Computed values

Task: estimate the r²SCAN-D4/SMD//B3LYP-D4 result for the wet-etch step in which HF in water breaks the Ge-H bond of Ge(OH)3-H (3 additional explicit H₂O, etchant at 1 mol L⁻¹, associative reaction path) (remark: this method missed its lab check; the change with temperature is unreliable; ωB97M-V's barriers for Ge and SiGe are far above those from measured etch rates).
Answer: log10 of the Eyring rate per bond in s⁻¹ (80 °C, 1 mol/L of etchant) -3.2